Q: What does r2SCAN give for Co_i in amorphous SiO2 (in the 0 charge state, mean over the most stable site of each cell) (remark: this method missed its lab check; a learned potential made the glass)?
A: The distance from Co to its nearest neighbor is 1.79 Å.